DFT results

## (103) tetragonal ThCu$_{2}$Ge$_{2}$ surface [I4/mmm]
the study of adsorption in BEEF-vdW (on RPBE's structures) results
σ(E$_{ads}$) of OH from the BEEF-vdW ensemble: 0.25 eV
Bayesian error estimate σ for the adsorption energy of chlorine (BEEF-vdW): 0.20 eV
standard deviation of E$_{ads}$(Cl) − E$_{ads}$(OH) over the BEEF-vdW ensemble: 0.07 eV

## cubic DyTl$_{3}$ [Pm-3m]
DFT (r2SCAN) results
formation enthalpy: -0.30 eV atom⁻¹
lab value: formation enthalpy -32.6 kcal/mol, or -0.3534 eV/atom (AuCu3 type, 298 K, DTA)

## (0001) hexagonal ZrFe$_{6}$Sn$_{6}$ surface [P6/mmm]
DFT (r2SCAN) results
r2SCAN E$_{ads}$(CO$_{2}$, molecular): -0.09 eV

## Y5Si2As2 [Cmce]
DFT (r2SCAN) results
bulk modulus: 77 GPa

## tetragonal RbMgP [P4/nmm]
hybrid DFT (HSE06) results
calculated E$_{gap}$: 2.29 eV

## monoclinic terbium niobate
hybrid DFT (HSE06) results
remark: 4f levels left out
calculated minimum vertical gap between the valence and conduction bands: 5.38 eV
calculated energy gap including spin-orbit interaction: 5.21 eV

## orthorhombic BaCu$_{2}$Te$_{2}$ [Pnma]
a search for surface states (r2SCAN+rVV10) results
remark: may differ on a face or cut of like energy
surface band gap (semilocal DFT): 0.74 eV

## hexagonal Ca$_{2}$MgAg$_{3}$ [P6$_{3}$/mmc]
DFT (r2SCAN) results
density ρ: 5.21 g/cm³
energy relative to the most stable decomposition products: 25 meV atom⁻¹
cohesion energy: 2.67 eV atom⁻¹
DOS at the Fermi level: 0.58 per eV per atom

## monoclinic Ti$_{5}$TaC$_{5}$ [C2/m], N$_{\mathrm{i}}$
DFT (r2SCAN) results
N binding energy (one added atom): 4.12 eV
lattice volume expansion due to a single nitrogen interstitial: -0.7 Å^3
change in total magnetic moment of the cell on adding one N atom: 0.00 Bohr magnetons

## (331) cubic Zr$_{3}$Rh$_{4}$Ga$_{8}$ surface [Fm-3m]
DFT (r2SCAN) results
γ$_{surf}$: 1.54 J m-2

## monoclinic yttrium carbodiimide (Y$_{2}$(CN$_{2}$)$_{3}$) [C2/m], Cl$_{\mathrm{i}}$
DFT (r2SCAN) results
remark: may include the filling of a band
Cl binding energy (one added atom): -0.94 eV

## (111) monoclinic TaV$_{5}$C$_{3}$ surface [C2/m]
DFT (r2SCAN) results
γ$_{surf}$: 2.84 J m-2

## (010) orthorhombic CaZn surface [Cmcm]
RPBE results
non-dissociative N$_{2}$ adsorption energy with the RPBE functional: -0.14 eV

## (010) orthorhombic Cs$_{2}$Bi$_{2}$O$_{5}$ surface [Imma]
DFT (r2SCAN) results
γ$_{surf}$: 0.29 J m-2

## monoclinic RbTaSBr$_{4}$ [C2], element: Li
HSE06+D3 results
average binding energy per Li atom in the voids: 1.69 eV
average lithium insertion voltage: 1.69 V
volume expansion upon Li insertion: 10.0 %
E$_{hull}$ of the Li-filled phase (that phase excluded from the hull): 238 meV atom⁻¹
calculated band gap after filling with lithium: 1.19 eV

## (011) orthorhombic Sc$_{2}$Ta$_{3}$Ge$_{4}$ surface [Pnma]
DFT (r2SCAN) results
WF: 4.06 eV